CHOH adsorbed at Ru(10$\bar{1}$5) with 2.4 nm⁻² of pre-adsorbed Me-amd, 1.69 nm² cell, Me-amd: N,N'-dimethylacetamidinate
functional: RPBE//rev-vdW-DF2
remark: the same calculation in rev-vdW-DF2 missed its lab check on clean surfaces; the clean surface's cell may differ in width
shift in adsorption energy vs. the clean surface (positive if weaker): 0.90 eV

p(2×2)-O/Ir(111) (0.25 ML, fcc hollow), Cl atom (in Cl2Ga; bonded to Ga) of reacted GaCl3 (split into Cl2Ga (on Ir) and Cl (on Ir)), adsorbate coverage of 0.98 per nm²
functional: PBEsol ΔSCF on r2SCAN+rVV10 geometries
remark: its lab check passed, but had no case like this; other products may be lower
E$_B$(Cl 2p3/2) (E$_F$ = 0, calibrated to one experimental line): 198.14 eV

glassy Ga$_2$O$_3$, O atom (neighbours Ga at 1.90 Å (which has 4 O), Ga at 1.90 Å (4 O), Ga at 1.98 Å (5 O)), defect-free, melt-quenched sample 8, broadened by 1 eV, energy scale aligned to the experimental peak of ZnO
functional: r2SCAN with half a core hole
remark: such values missed their lab check; a learned potential made the glass
O K-edge absorption onset at a cross section of 0.25 Mb: 533.05 eV
centroid energy of the O K-edge absorption spectrum between 528 and 548 eV: 539.36 eV
E$_{peak}$ (O K-edge XAS, peak 1 of 3): 535.8 eV
energy position of oxygen K-edge XANES peak 2 of 3: 539.3 eV
O K-edge XAS peak energy E$_{peak}$ (3rd of 3): 546.6 eV

SiMe2Cl2 adsorbed on bare monoclinic HfO2(-111), coverage 0.76 per nm², reacted: split into SiC2H6Cl (on Hf and O) and Cl (on Hf), 1 Si-Cl bond opened
functional: ωB97M-V//r2SCAN+rVV10
remark: not checked against measurements; other products may be lower
reactive adsorption energy from the gas (negative if exothermic): -3.04 eV